Task: estimate the r2SCAN + spin-orbit coupling result for p-type carriers in monoclinic Ca<sub>2</sub>BiF [#14] (remark: The undoped crystal's own electrons and holes change the coefficient by 10 μV/K or more up to 10¹⁸ per cm³ at 900 K, and the second set's often at heavier doping and lower temperature too. Those values hang on the gap, and on giving electrons and holes the same relaxation time. r2SCAN usually makes a gap too narrow).
Answer: highest power factor over relaxation time (300 K) 5.1 ×10¹⁰ W/(m K² s), highest power factor over relaxation time (600 K) 11 ×10¹⁰ W/(m K² s) and highest power factor over relaxation time (900 K) 21 ×10¹⁰ W/(m K² s)

Q: What does r2SCAN + spin-orbit coupling give for electrons in the conduction band of (NH4)2SrFe(CN)6 [P21/c, No. 14] (remark: The electrons are so heavy that they may hop rather than move in bands, which the calculation assumes)?
A: The highest power factor over relaxation time (300 K) is 6.4 ×10¹⁰ W/(m K² s), the highest power factor over relaxation time (600 K) is 6.3 ×10¹⁰ W/(m K² s) and the highest power factor over relaxation time (900 K) is 6.3 ×10¹⁰ W/(m K² s).

Q: What does HSE06 + spin-orbit coupling give for free carriers (electrons) in trigonal InGaSnF<sub>6</sub> [#156]?
A: The highest power factor over relaxation time (with a coefficient of at least 100 microvolt per K, 300 K) is 4.5 ×10¹⁰ W/(m K² s) and the highest power factor over relaxation time (with a coefficient of at least 100 microvolt per K, 600 K) is 18 ×10¹⁰ W/(m K² s).

Q: What does r2SCAN + spin-orbit coupling give for p-type carriers in rhombohedral BTe [#166]?
A: The highest power factor over relaxation time (300 K) is 6.8 ×10¹⁰ W/(m K² s), the highest power factor over relaxation time (600 K) is 18 ×10¹⁰ W/(m K² s) and the highest power factor over relaxation time (900 K) is 30 ×10¹⁰ W/(m K² s).

Q: What does r2SCAN + spin-orbit coupling give for free carriers (electrons) in orthorhombic Ba<sub>2</sub>PdH<sub>4</sub> [#62]?
A: The highest power factor over relaxation time (300 K) is 21 ×10¹⁰ W/(m K² s), the highest power factor over relaxation time (600 K) is 44 ×10¹⁰ W/(m K² s) and the highest power factor over relaxation time (900 K) is 57 ×10¹⁰ W/(m K² s).

Task: estimate the r2SCAN + spin-orbit coupling result for free carriers (electrons) in orthorhombic Zn<sub>2</sub>NBr [#33].
Answer: highest power factor over relaxation time (300 K) 2.0 ×10¹⁰ W/(m K² s), highest power factor over relaxation time (600 K) 5.5 ×10¹⁰ W/(m K² s) and highest power factor over relaxation time (900 K) 9.9 ×10¹⁰ W/(m K² s)

Q: What does r2SCAN + spin-orbit coupling give for free carriers (electrons) in tetragonal RhSbO<sub>4</sub> [#109] (remark: The undoped crystal's own electrons and holes change the coefficient by 10 μV/K or more up to 10¹⁹ per cm³ at 900 K, and the second set's often at heavier doping and lower temperature too. Those values hang on the gap, and on giving electrons and holes the same relaxation time. r2SCAN usually makes a gap too narrow. HSE06 gives these bands a gap of 1.98 eV)?
A: The highest power factor over relaxation time (with a coefficient of at least 100 microvolt per K, 300 K) is 2.9 ×10¹⁰ W/(m K² s) and the highest power factor over relaxation time (with a coefficient of at least 100 microvolt per K, 600 K) is 8.7 ×10¹⁰ W/(m K² s).

Task: estimate the r2SCAN + spin-orbit coupling result for electrons in Lu2TiO5 [C2/c].
Answer: highest power factor over relaxation time (300 K) 12 ×10¹⁰ W/(m K² s), highest power factor over relaxation time (600 K) 19 ×10¹⁰ W/(m K² s) and highest power factor over relaxation time (900 K) 21 ×10¹⁰ W/(m K² s)

Q: What does HSE06 + spin-orbit coupling give for holes in Y3AgO6 [P-1]?
A: The highest power factor over relaxation time (300 K) is 22 ×10¹⁰ W/(m K² s), the highest power factor over relaxation time (600 K) is 33 ×10¹⁰ W/(m K² s) and the highest power factor over relaxation time (900 K) is 40 ×10¹⁰ W/(m K² s).

Task: estimate the HSE06 + spin-orbit coupling result for electrons in ZnSiP [C2/m].
Answer: highest power factor over relaxation time (300 K) 17 ×10¹⁰ W/(m K² s), highest power factor over relaxation time (600 K) 51 ×10¹⁰ W/(m K² s) and highest power factor over relaxation time (900 K) 89 ×10¹⁰ W/(m K² s)

Task: estimate the r2SCAN + spin-orbit coupling result for free carriers (electrons) in tetragonal BaHfOS<sub>2</sub> [#123].
Answer: highest power factor over relaxation time (300 K) 4.2 ×10¹⁰ W/(m K² s), highest power factor over relaxation time (600 K) 12 ×10¹⁰ W/(m K² s) and highest power factor over relaxation time (900 K) 22 ×10¹⁰ W/(m K² s)

Q: What does r2SCAN + spin-orbit coupling give for holes in Rb2NaHoF6 [I4/m] (remark: The holes are so heavy that they may hop rather than move in bands, which the calculation assumes)?
A: The highest power factor over relaxation time (300 K) is 21 ×10¹⁰ W/(m K² s), the highest power factor over relaxation time (600 K) is 20 ×10¹⁰ W/(m K² s) and the highest power factor over relaxation time (900 K) is 18 ×10¹⁰ W/(m K² s).

Q: What does HSE06 + spin-orbit coupling give for free carriers (electrons) in monoclinic MgSn(SO<sub>4</sub>)<sub>2</sub> [#12]?
A: The highest power factor over relaxation time (300 K) is 11 ×10¹⁰ W/(m K² s), the highest power factor over relaxation time (600 K) is 20 ×10¹⁰ W/(m K² s) and the highest power factor over relaxation time (900 K) is 21 ×10¹⁰ W/(m K² s).

Task: estimate the r2SCAN + spin-orbit coupling result for free carriers (electrons) in rhombohedral Y<sub>3</sub>In<sub>3</sub>ZrSe<sub>8</sub> [#166] (remark: The undoped crystal's own electrons and holes change the coefficient by 10 μV/K or more up to 10¹⁸ per cm³ at 300 K, up to 10¹⁹ at 600 K and up to 10²⁰ at 900 K, and the second set's often at heavier doping and lower temperature too. Those values, of which some even have their sign reversed, hang on the gap, and on giving electrons and holes the same relaxation time. r2SCAN usually makes a gap too narrow. HSE06 gives these bands a gap of 0.48 eV).
Answer: highest power factor over relaxation time (with a coefficient of at least 100 microvolt per K, 600 K) 13 ×10¹⁰ W/(m K² s)

Task: estimate the r2SCAN + spin-orbit coupling result for free carriers (electrons) in tetragonal TbAgSe<sub>2</sub> [#109] (remark: The undoped crystal's own electrons and holes change the coefficient by 10 μV/K or more up to 10¹⁸ per cm³ at 900 K, and the second set's often at heavier doping and lower temperature too. Those values hang on the gap, and on giving electrons and holes the same relaxation time. r2SCAN usually makes a gap too narrow. In the DFT code and without spin-orbit coupling, HSE06 gives these bands a gap of 1.43 eV).
Answer: highest power factor over relaxation time (with a coefficient of at least 100 microvolt per K, 300 K) 2.0 ×10¹⁰ W/(m K² s)

Task: estimate the r2SCAN + spin-orbit coupling result for electrons in Ba4YCuW2O12 [P4/mmm] (remark: The undoped crystal's own electrons and holes change the coefficient by 10 μV/K or more up to 10¹⁹ per cm³ at 300 K, up to 10²⁰ at 600 K and up to 10²⁰ at 900 K, and the second set's often at heavier doping and lower temperature too. Those values hang on the gap, and on giving electrons and holes the same relaxation time. r2SCAN usually makes a gap too narrow. HSE06 gives these bands a gap of 1.37 eV).
Answer: highest power factor over relaxation time (300 K) 6.5 ×10¹⁰ W/(m K² s), highest power factor over relaxation time (600 K) 9.6 ×10¹⁰ W/(m K² s) and highest power factor over relaxation time (900 K) 11 ×10¹⁰ W/(m K² s)